Simulation summary

compound  symmetry  system  functional  remark  formation energy [eV]
Ba3Ge16Ir4  Fmmm  neutral missing germanium atom (site 1 of 4), 46-atom supercell, referenced to the pure elements  r²SCAN+D3(BJ)  doubtful: it includes the strain energy of another functional's geometry  0.77
HfMo2N2Ti  Pm  neutral hafnium self-interstitial, 24-atom supercell, referenced to the pure elements  HSE06  doubtful: it includes the strain energy of another functional's geometry  7.03
NbV4In  F-43m  neutral Nb vacancy, 24-atom cell, from the pure elements  MACE-MPA-0 (machine-learned potential)  -  3.19
AuY2Zn7  P-4m2  neutral missing yttrium atom, 30-atom supercell, referenced to the pure elements  HSE06  doubtful: it includes the strain energy of another functional's geometry  3.59
Ca2GeIr2Si  P4mm  neutral hydrogen interstitial, 24-atom supercell, referenced to the pure elements  HSE06  doubtful: it includes the strain energy of another functional's geometry  -0.43
HfSe6TaTi  P3m1  neutral missing selenium atom (site 4 of 6), 36-atom supercell, referenced to the pure elements  rev-vdW-DF2  doubtful: it includes the strain energy of another functional's geometry  2.75
MnRhSnTi  F-43m  neutral missing titanium atom, 32-atom supercell, referenced to the pure elements  PBEsol  -  3.32
Ga4LaPt6  P-6m2  neutral missing platinum atom (11-fold site), 33-atom supercell, referenced to the pure elements  r2SCAN  -  1.37
MoRuV2  P4/mmm  neutral missing vanadium atom, 32-atom supercell, referenced to the pure elements  r²SCAN+SOC  -  3.39
HfTa5C6  P4/mmm  neutral C vacancy (site 2 of 4), 48-atom cell, from the pure elements  HSE06  doubtful: it includes the strain energy of another functional's geometry  0.88
GaRu  P4/mmm  neutral ruthenium-on-gallium antisite defect, (001) biaxial strain ε = -1.5%, 32-atom cell, Ga-rich limit  LAK  doubtful: it includes the strain energy of another functional's geometry  2.35
Co2MoNi  I4/mmm  neutral missing molybdenum atom, 32-atom supercell, referenced to the pure elements  vdW-DF-cx  doubtful: it includes the strain energy of another functional's geometry  3.37
Si6Ti9V  P312  neutral vanadium self-interstitial, 32-atom supercell, referenced to the pure elements  r2SCAN  -  2.71
PuPb2  I41/amd  neutral Pb interstitial, 24-atom cell, Pb-rich  PET-OMat-S (machine-learned potential)  doubtful: the cell, or its vacuum, may be too small for this result  1.83
Ta3Pd7Au2  I4/mmm  neutral Au-on-Pd antisite (next to 2 Au, 6 Pd and 4 Ta), 24-atom cell, from the pure elements  r2SCAN  -  0.79
GaIr2NiZn2Zr3  Cm  neutral gallium-on-iridium antisite defect, 27-atom supercell, referenced to the pure elements  MACE-MPA-0 (machine-learned potential)  -  0.87
La8Ir3PdAu4  R-3m  neutral Ir vacancy, 32-atom cell, from the pure elements  PBEsol  -  1.42
LiAs  P21/c  neutral H interstitial, 32-atom cell, Li-rich  LDA  doubtful: it includes the strain energy of another functional's geometry  0.76
Ge4SiSn  P1  neutral missing tin atom (next to 4 Ge), 24-atom supercell, referenced to the pure elements  HSE06  doubtful: it includes the strain energy of another functional's geometry  2.68
ordered Si0.5Ge0.25Sn0.25  Imm2  neutral missing silicon atom (next to 1 Ge, 1 Si and 2 Sn), 32-atom supercell, referenced to the pure elements  LDA  doubtful: it includes the strain energy of another functional's geometry  1.54
beta-BiKP2Se6  -  neutral bismuth-on-selenium antisite defect (site 5 of 6), 40-atom supercell, referenced to the pure elements  PBEsol  -  1.45
BaLi3O12Ta4  Im-3  neutral tantalum-on-lithium antisite defect, 40-atom supercell, referenced to the pure elements  HSE06  doubtful: it includes the strain energy of another functional's geometry  5.41
Ge4SiSn7  P3m1  neutral germanium self-interstitial, 36-atom supercell, referenced to the pure elements  optB88-vdW  -  2.20
InNa3O8P2  C2/m  neutral missing sodium atom (6-fold site), 42-atom supercell, referenced to the pure elements  LDA  doubtful: it includes the strain energy of another functional's geometry  4.97